Computed values

[r2SCAN on r2SCAN+rVV10 geometries] Se-site-doped 2H-WSe₂ (P63/mmc) with an atomic ratio Sb/(Se + Sb) of 2.08% (6.7×10²⁰ cm⁻³), non-SOC calculation, bulk layered phase, ordered array of charge-neutral dopants, undoped lattice constants from r2SCAN+rVV10 (remark: the same calculation in HSE06 missed its lab check; the sampled k-points may miss some valleys): free-hole optical mass m_opt = 0.957 mₑ, unscreened plasma frequency = 0.984 eV
[DFT-r2SCAN] AuAl2 (Fm-3m), Ti on Au's site, rich limits set by the pure elements or spontaneous vacancies, ignoring other compounds (remark: not checked against measurements): solution energy of Ti under Au-rich conditions, relative to bulk Ti = 3.66 eV, solution energy of Ti under Al-rich conditions, relative to bulk Ti = 2.20 eV
[rev-vdW-DF2] bare Ni(111), ordered monolayer of the carboxylic acid C12H25NO2 (R-COOH → RCOO* + ½ H2, R = 11-aminoundecyl) (remark: this kind of calculation missed its lab check): coverage Γ of lowest E per molecule (tested at 3.85, 4.81 and 5.5) = 4.81 molecules/nm²
[transition-state theory on r2SCAN+rVV10] one Zn adatom at the A step of Au(111), the step with a square microfacet (remark: this method missed its lab check on barriers; the prefactor is assumed, and may be tenfold off; only a scale, as the barrier is under 3 kT): single-path rate of adatom descent at the step via atomic exchange at 25 °C = 2.1e+11 s⁻¹, single-path rate of adatom descent at the step via atomic exchange at 100 °C = 3.3e+11 s⁻¹, single-path rate of adatom descent at the step via atomic exchange at 250 °C = 5.4e+11 s⁻¹, single-path rate of adatom descent at the step via atomic exchange at 400 °C = 7.2e+11 s⁻¹
[r2SCAN+rVV10] tetragonal P4mm BaTiO₃(001) ferroelectric capacitor with Al(001) electrodes under short-circuit boundary conditions, 16 cation planes thick, ending in TiO2 below and BaO above, fcc Al strained to fit the film, started as one domain, polarized away from the top interface, at the interface that the polarization points away from (remark: not checked against measurements; an electrode reconstructed): areal density of O(film)–Al(electrode) contacts = 6.4 per nm², min. contact length (film O to electrode Al) = 1.78 Å, average O(film)–Al(electrode) bond length = 1.78 Å, areal density of Ba(film)–Al(electrode) contacts = 31.8 per nm², min. contact length (film Ba to electrode Al) = 3.32 Å, average Ba(film)–Al(electrode) bond length = 3.56 Å
[TASK] W_Hf near the amorphous HfO₂/WS₂ monolayer heterointerface, 5.7 Å from interface 1 in a-HfO₂, coordinated by 6 O (remark: one site in one model; the same calculation in HSE06 missed its lab check): (+2/+1) charge transition level above the VBM of monolayer WS₂ = 1.74 eV
[DD-PBE0 on HSE06 geometries] AlN, Va_{N}–Ge_{Al}, charge -1, spin 1/2, about Cs symmetry, nucleus: Ge with 3 N at 1.98 to 2.01 Å, part of the defect, 2.86 Å from the atom with the most spin (remark: this charge is never the stable one): ⁷³Ge NQCC (eQV_zz/h) = 54.8 MHz, spin density integrated over the atom's Voronoi cell = 0.094 electrons
[DFT-r2SCAN] rhombohedral LaAlO₃, Va_{O}–Ca_{La}, in the q = +1 charge state (remark: such values missed their lab check, which had only other elements): Al 2p binding-energy shift from the defect-free crystal in the initial-state approximation (average of 2 atoms 2.6 Å from the defect center) = 0.17 eV
[DFT-HSE06] HfZrO₄ (Pc), W_{Hf}–Sc_{Hf}, polar orthorhombic phase, Hf and Zr in alternate (001) planes, charge 0, spin 1/2, about C1 symmetry, nucleus: O with 1 W at 1.94 Å, 1 Hf at 2.23 Å and 1 Zr at 2.23 Å, 1.94 Å from the atom with the most spin: ¹⁷O HFC principal value A_ii (lowest in magnitude) = 7.99 MHz, ¹⁷O HFC principal value A_ii (second largest in magnitude) = 10.3 MHz, principal component of A(¹⁷O) with the largest absolute value = -18.2 MHz, A_iso^core(¹⁷O) = 4.90 MHz
[DFT-r2SCAN] wurtzite GaN (P63mc), Ca on Ga's site next to Si on Ga's site, charge 0, C1 symmetry, local vibrational mode: the 7th highest of 9, in a phonon gap (remark: its lab check passed, but had no case like this): Δω_harm (²⁸Si→³⁰Si at defect Si) = -5.7 cm⁻¹
[HISS] Si DB (back bonds: 2 Si, 1 O) + Cl near the SiO₂/Si(001) interface, 1.3 Å from interface 1 on the Si side (remark: one site in one model; the site was built around H, so may be tight; a lower structure may be missing; not checked against measurements): energy required to remove the Cl atom to a free neutral atom at fixed defect charge 0 = 4.34 eV, energy gained on binding a free chlorine atom when the Fermi level lies at the valence band maximum of silicon = 3.94 eV, binding energy relative to an isolated Cl atom with the Fermi level at Si midgap (positive = bound) = 4.34 eV, Cl binding energy with respect to the isolated atom, Fermi energy at the conduction-band edge of Si (positive if binding is favourable) = 4.34 eV
[r2SCAN+rVV10] hydroxylated (101) face of α-cristobalite SiO₂ with 4.9 OH nm⁻² present as single silanols, band of the Si-O stretch of OH bonded to Hf and Si (mixed with the torsion of OH bonded to Si; 2 modes per cell) at the reacting site before the step Hf-O-H* + GaMe3 → Hf-O-GaMe2* + CH4 (earlier: HfCl4 binds at O-H and loses Cl as HCl, then H2O replaces the grafted group's Cl with OH, releasing HCl (three times)), lateral cell size 1.6 nm² (remark: such values missed their lab check in r2SCAN+rVV10): intensity-weighted band center in the harmonic approximation = 843 cm⁻¹, harmonic vibrational frequency upon H-to-D isotopic substitution = 731 cm⁻¹
[r2SCAN on r2SCAN+rVV10 geometries] bare anatase TiO2(101), surface O atom (bonded to 2 Ti, and to Ta of the adsorbate; level with the adsorbate-free surface's top heavy atom; one of 2 alike) beside the adsorbed product of the step Ta(NMe2)5 → Ta(NMe2)4* + NMe2*, coverage 0.86 per nm² (remark: the product may have lower forms): net Bader charge of the oxygen atom in the ground state = -1.18 e, net Bader charge of the core-ionized oxygen atom, core-hole charge included = -0.76 e
[HSE06 on r2SCAN+rVV10 geometries] antipolar orthorhombic Pbca Hf₀.₅Zr₀.₅O₂ with 1.56% uncompensated O vacancies on the O sites, ε_xx = ε_yy = +2% referred to the polar phase's (111) plane, this phase's own lowest-energy orientation, one SQS realization, Hf₁₆Zr₁₆O₆₃ (remark: not checked against measurements): calculated VBM–CBM gap (counting any defect levels) = 2.43 eV
[HSE06 ΔSCF on r2SCAN+rVV10 geometries] 4H-SiC(0001) surface with one OH bonded to each topmost Si atom, O atom (bonded to C and Al; accepting 2 H bonds from O) of intact adsorbed AlMe2(OiPr), adsorption density 1.02 nm⁻² (remark: its lab check passed, but had no case like this; an idealized termination): O 1s core-level binding energy (CLBE, from the surface's pre-adsorption vacuum level, aligned to one measured peak) = 536.11 eV
[binary-encounter-Bethe (BEB) theory on G0W0 levels//ωB97X-D3(BJ)] gaseous ZrS2, name: zirconium disulfide (remark: not checked against measurements): total electron-impact ionization cross section at 70 eV = 15.0 Å², total electron-impact ionization cross section at 100 eV = 13.7 Å², total electron-impact ionization cross section at 200 eV = 10.1 Å², total electron-impact ionization cross section at 500 eV = 5.57 Å², total electron-impact ionization cross section at 1000 eV = 3.30 Å²